Computed values

chalcopyrite MgGeP2, Mn at the Ge position, on 1 of 8 sublattice sites | TM | M_tot per cell 3.004 Bohr magnetons | maximum spin magnetic moment on a single atom 3.003 Bohr magnetons
D022 Al3Ti (space group I4/mmm, No. 139), Mn at the Ti position, on 1 of 9 sublattice sites | DFT (r2SCAN) (remark: doubtful) | M_tot per cell 2.895 Bohr magnetons